Within r²SCAN, Ba2CaMgPb2 (space group Pmc2_1) (1/1 superlattice) is found to have an avg. distance from Mg to its 4 NNs of 3.186 Å.